Formula	Space group	System	Theory	Remark	Result	observed
monoclinic niobium molybdenum sulfide NbMo3S8	#8	nanosheet, 2-layer	HSE12s	-	computed band gap Eg 0.00 eV	-
hexagonal ScZn2 intermetallic	#189	magnesium atom occupying a scandium lattice site (Mg_Sc), substitution level 1/9	HSE06 hybrid DFT	-	substitution energy 0.88 eV	-
Na2BeS2	C2/c	N substituting for S, 1 in 12	HSEsol	-	computed max. energy gap near EF 2.186 eV; computed gap between the highest occupied and lowest unoccupied levels 2.186 eV; total magnetic moment per cell 1 μ_B; largest atomic spin magnetic moment 0.532 μ_B	-
tetragonal IrRh2Pt intermetallic	#123	(110) face, 9.6 Å thin film	HSE06 hybrid DFT	-	E_vac − EF 5.44 eV	-
tetragonal niobium nickel platinum silicide Nb2NiPtSi4	#115	-	SOGGA	-	volume 14.1 Å³ per atom	-
trigonal titanium vanadium indium carbide TiV3In2C2	#156	neutral vanadium monovacancy (v_V) (site 1 of 3), 32-site supercell	r2SCAN meta-GGA	-	average displacement of first-nearest-neighbor atoms away from the defect site 0.037 Å; largest host-atom relaxation distance 0.099 Å	-
rhombohedral Ca4N2BrI	#166	(11-20) face, 7.4 Å thin film	r2SCAN+rVV10+SOC	-	ionization potential (IP) 3.46 eV	-
orthorhombic Y2Au4ZnGa3 intermetallic	#21	nickel atom occupying a gold lattice site (Ni_Au) (site 2 of 3), substitution level 1/12	r2SCAN+rVV10	-	near-Fermi-level density of states (DOS, window half-width ≈ 0.4 eV) 0.456 states/eV per atom	-
hexagonal GdGa2 intermetallic	#191	-	GGA-PBEsol	-	near-Fermi-level density of states (DOS, window half-width ≈ 0.2 eV) 0.476 states/eV per atom; mean magnitude of the group velocity on the Fermi surface 5.160 10⁵ m/s; spin polarization near the Fermi level -18.83 %; largest atomic spin magnetic moment 7.070 μ_B	-
MnPd11	Immm	Ni substituting for Pd (site 2 of 5), 1 in 33	SevenNet-0 (machine-learned potential)	not the ground state	substitution energy 0.15 eV	-
tetragonal Ba2Pb6Se5S3	#139	-	GGA-PBEsol	-	volume 29.2 Å³ per atom	-
Rb2CdF2Cl2	-	(100) film, about 9 Å thick (on the ordered crystal's own axes)	HSE12s	-	computed minimum direct band gap 5.611 eV	-
tetragonal Hf2ZnIn intermetallic	#123	(110) face, 6.4 Å thin film	r2SCAN+SOC	-	near-Fermi-level density of states (DOS, window half-width ≈ 0.2 eV) 0.942 states/eV per atom	-
monoclinic strontium silver oxide SrAgO2	#12	-	DFT-LDA	-	electron band mass 0.34 m_e	-
orthorhombic NbW2Mo4 intermetallic	#69	(100) face, 7.9 Å thin film	vdW-DF-cx	doubtful: it includes the strain energy of another functional's geometry	surface energy per unit area 3.98 J m-2	-
orthorhombic Mg4STe3	#31	gallium atom occupying a magnesium lattice site (Ga_Mg) (site 3 of 3), substitution level 1/16	GGA-PBEsol	-	computed max. energy gap near EF 1.449 eV; computed gap between the highest occupied and lowest unoccupied levels 0.000 eV	-
MgLaAg2	P63/mmc	Au substituting for Ag, 1 in 16	HSE06 hybrid DFT	-	near-Fermi-level density of states (DOS, window half-width ≈ 0.4 eV) 0.602 states/eV per atom	-
rhombohedral Pu2ZnGa3 intermetallic	#166	-	GGA-PBEsol	-	net magnetic moment μ 1.78 μ_B/atom	-
Zr3AlC2 MAX phase	P63/mmc	-	optB88-vdW	-	near-Fermi-level density of states (DOS, window half-width ≈ 0.4 eV) 0.310 states/eV per atom	-
hexagonal MgCeCu2 intermetallic	#194	-	GGA-PBEsol	-	computed band gap Eg 0.00 eV	-
orthorhombic Zr3Pt3ZnAl2 intermetallic	#38	-	PET-OMat-S (machine-learned potential)	-	volume 17.8 Å³ per atom	-
orthorhombic titanium vanadium silicide Ti2VSi3	#38	(010) face, 7.5 Å thin film	DFT-LDA	-	near-Fermi-level density of states (DOS, window half-width ≈ 0.2 eV) 0.746 states/eV per atom	-
trigonal titanium niobium gallium carbide TiNbGaC	#164	neutral carbon monovacancy (V_C) (next to 6 Nb), pure-element reservoirs, 32-atom supercell	GGA-PBEsol	-	ΔEf 2.97 eV	-
chalcopyrite CGSe	#122	-	HSE06 hybrid DFT	-	length of lattice vector a 5.647 Å; lattice parameter c 11.11 Å; volumetric mass density 5.459 g/cm^3; average nearest-neighbour interatomic distance 2.430 Å; average bond length from Cu to its 4 closest atoms 2.437 Å	a = 5.618, c = 11.01 Å (chalcopyrite, 298 K), density 5.56 g/cm³ (chalcopyrite)